Calculated properties

amorphous InGaZnO4 quenched at 270 K/ps, O atom (bonded to 1 Ga and 3 Zn; 3.05 Å from the defect) at an O vacancy holding one H (charge -1; as H on metal; the missing O was bonded to 2 In and 2 Zn; nearest metals Zn at 1.9 Å, In at 2.0 Å, In at 2.5 Å, Zn at 2.8 Å and In at 3.5 Å)
functional: LAK on r2SCAN geometries
remark: such values missed their lab check; a learned potential made the glass; metals trap two of the electrons, and in HSE06 such forms are almost never as stable as charge +1; includes a lasting rearrangement of the glass
quadrupole coupling C_Q of ¹⁷O: 2.22 MHz